Simulation summary

Crystal  Case  Theory  Remark  Result
H-covered GaN(0001)-2×2 with N adatoms  neutral Ge atom on Ga's site, 1.05 nm² cell  r2SCAN+rVV10  the polar slab has an unscreened field  Bader charge of the Ge atom (in the top atomic layer (a covered site)) 1.92 e; Bader charge of the Ge atom (in the top atomic layer (a site that bears an adatom)) 1.46 e; Bader charge of the Ge atom (in the third atomic layer) 2.08 e; Bader charge of the Ge atom (in the fifth atomic layer) 2.06 e
hexagonal ZnO (P63mc) with Nb substituting for 2.78% of the Zn atoms (1.2×10²¹ cm⁻³)  periodic array of neutral dopants, at the undoped r2SCAN lattice, site symmetry m, no spin-orbit coupling  LAK on r2SCAN geometries  the same calculation in HSE06 missed its lab check; another form is close in energy, and other methods may prefer it  band-filling shift of the absorption edge for as many electrons in the rigid bands of the dopant-free host 1.319 eV; rigid-band conductivity effective mass of the pure host at the same free-electron density 0.469 m0; rigid-band unscreened plasma energy of the pristine host at equal electron density 1.86 eV
amorphous InGaZnO4  Zn atom (neighbours O at 2.01, 2.03, 2.06 and 2.09 Å; H at 1.90 Å; nearest metal Zn at 2.86 Å; 1.9 Å from the defect) at an O vacancy holding one H (charge +1; as H on metal; the missing O was bonded to 1 In, 2 Ga and 1 Zn; nearest metals Zn at 2.0 Å, Ga at 2.2 Å, In at 2.3 Å, Zn at 3.3 Å and Ga at 3.4 Å)  HSE06 on r2SCAN geometries  such values missed their lab check; a learned potential made the glass; includes a lasting rearrangement of the glass  zinc-67 quadrupolar coupling C_Q 13.6 MHz; EFG asymmetry parameter η 0.66
interstitial H in amorphous In-Ga-Zn oxide (In:Ga:Zn = 5:1:6)  162-atom sample no. 7, Fermi level at the conduction band minimum, against ½H2  HSE06 (relaxed in HSE06)  a learned potential made the glass; the activation energy is too high, to judge by measurements  formation plus migration energy for long-range diffusion, from the lowest-energy site, charge state +1 -0.06 eV
amorphous ternary oxide containing indium and gallium in a mole ratio of 1 to 2  Ga atom (neighbours O at 1.86, 1.95, 2.04 and 2.20 Å; nearest metal In at 2.90 Å; 1.87 Å from the defect) with the most spin in its sphere at an O vacancy holding one H (charge 0; as H on metal; the missing O was bonded to 2 In and 1 Ga; nearest metals In at 1.8 Å, Ga at 1.9 Å, In at 2.4 Å, Ga at 3.2 Å and Ga at 3.3 Å)  DFT-r2SCAN  a learned potential made the glass; it may ionize in a larger cell; this form is never the stable one in HSE06  atomic s spin population ρs in the PAW sphere 0.130 electrons; p-orbital spin population in the atom's PAW sphere 0.084 electrons; l = 2 spin population in the atom's PAW augmentation sphere 0.003 electrons
CH₃NCH₂ adspecies on the Si termination of C54 TiSi₂(111)  -  r2SCAN+rVV10//rev-vdW-DF2  the same calculation in rev-vdW-DF2 missed its lab check  surface binding energy of the adsorbate, Eb (negative if bound) -1.92 eV; ΔE_form with CH₄, NH₃ and H₂ gases as the energy reference 1.57 eV
SiH₄ adsorbed on the amorphous Ta₂O₅ surface carrying 4.7 OH per square nanometre  coverage 0.79 × 10¹⁴ cm⁻², molecular state  rev-vdW-DF2//r2SCAN+rVV10  not checked against measurements; one small patch, and a learned potential made the glass; the surface is metastable, as it has a lower form  adsorption energy, negative when adsorption is favourable -0.33 eV
indium monoarsenide  Mo at an interstitial site (Moᵢ)  DD-RSH-CAM  a lower state may be missing; a further charge may be stable; this method missed its lab check  lower limit of the stable charge states 0.00 e
step in which adsorbed CH₂CHCH and adsorbed O react to give adsorbed CH₂CCH and adsorbed OH on Cu(111)  -  harmonic transition-state theory on RPBE//rev-vdW-DF2  -  base-10 logarithm of the per-site forward rate constant in s⁻¹ at 200 °C and unit coverages 3.4; base-10 logarithm of the per-site forward rate constant in s⁻¹ at 300 °C and unit coverages 5.2; base-10 logarithm of the per-site forward rate constant in s⁻¹ at 400 °C and unit coverages 6.5; log10 of the backward rate constant in site⁻¹ s⁻¹ at 300 °C and unit coverages 2.4
hydroxylated m-HfO₂(1̄11) (2.3 terminal OH nm⁻², 2.3 bridging OH nm⁻²)  reaction O-H* + Hf(OtBu)4 → O-Hf(OtBu)3* + tBuOH (first ligand exchange), surface supercell of 1.31 nm²  transition-state theory on r2SCAN+rVV10  this method missed its lab check on barriers; a higher saddle may lie on the way; crowded by its periodic images; the products lie above the transition state  log10(k/s⁻¹) from the adsorbed state at 100 °C -1.6; log10(k/s⁻¹) from the adsorbed state at 200 °C 1.4; log10(k/s⁻¹) from the adsorbed state at 300 °C 3.4; log10(k/s⁻¹) from the adsorbed state at 400 °C 4.8
gas-phase abstraction Ir(MeCp)(chd) + H → Ir(cyclo[CH2CHCHCHCHCH])(MeCp) + H2  chd: 1,3-cyclohexadiene  ωB97M-V//ωB97X-D3(BJ)  -  Eckart transmission coefficient for the highest-energy transition state at 100 °C 2.6; Eckart transmission coefficient for the highest-energy transition state at 200 °C 1.8; Eckart transmission coefficient for the highest-energy transition state at 300 °C 1.5; Eckart transmission coefficient for the highest-energy transition state at 400 °C 1.4
the gas-phase dissociation RhCp(C2H4)2 → RhCp(C2H4) + C2H4  -  B2GP-PLYP-D3(BJ)//ωB97X-D3(BJ)  not checked against measurements  dissociation energy at 0 K 1.88 eV
amorphous In-Ga-Zn oxide (In:Ga:Zn = 2:1:2)  O atom (bonded to 3 In; 3.74 Å from the defect) at an O vacancy (charge +2; the missing O was bonded to 2 In and 2 Zn; nearest metals Zn at 1.8 Å, In at 2.3 Å, Zn at 2.9 Å, In at 2.9 Å and Zn at 3.2 Å)  DFT-r2SCAN  such values missed their lab check; a learned potential made the glass  ¹⁷O quadrupole coupling constant (C_Q) 5.47 MHz; EFG asymmetry parameter η 0.65
V_O near the orthorhombic Hf₀.₅Zr₀.₅O₂(100)/amorphous SiO₂ interface  3.0 Å into the orthorhombic Hf0.5Zr0.5O2 from interface 1, total charge +1, reaction: H in the O vacancy → the vacancy + H on a nearby anion  HISS + transition-state theory with a kT/h prefactor  one path at one site in one model; not checked against measurements  log10 of the zero-point-energy-corrected forward reaction frequency in Hz (s⁻¹) at 125 °C -27.2; log10 of the zero-point-energy-corrected forward reaction frequency in Hz (s⁻¹) at 400 °C -10.6; log10 k_−1 (k_−1 in s⁻¹, reverse step, ZPE-corrected) at 125 °C -2.1; log10 k_−1 (k_−1 in s⁻¹, reverse step, ZPE-corrected) at 400 °C 4.3
cubic boron monophosphide  N at an interstitial site (Nᵢ), +1 charge state, excluding phonon scattering by free carriers  r2SCAN + T-matrix and Boltzmann transport  this method missed its lab check on dopants that give free carriers  kL (300 K, defect conc. 1e17 cm⁻³) 471 W/m-K; κph (T = 300 K, n_def = 1 × 10¹⁸ cm⁻³) 455 W/m-K; κ_lat(300 K) at a defect concentration of 1×10¹⁹ cm⁻³ 365 W/m-K; κL at room temperature with 1 × 10²⁰ defects/cm³ 189 W/m-K; phonon heat conductivity for 1 × 10²¹ defects per cubic centimeter at room temperature 70.5 W/m-K
the reaction C2H5* → C2H4* + H* on Al-terminated RuAl(100) precovered with 9.3 Al per nm²  1.07 nm² cell  rev-vdW-DF2  not checked against measurements  surface reaction energy ΔE, each adsorbate in its own cell 0.44 eV